Compound, Case, Theory, Remark, Shortest bond from adsorbate Cl to surface Zr [Å], Shortest bond from adsorbate Hf to surface F [Å], Largest change in Hf-Cl bond length on adsorption [Å]
"HfCl4/m-ZrO2(-111) adsorption system, fluorinated surface with 18.0 fluorine atoms/nm²", "non-dissociative adsorption, θ = 0.75 nm⁻²", r²SCAN+rVV10, "the surface is metastable, as it has a lower form; a bond of the surface opens", 2.58, 2.15, 0.373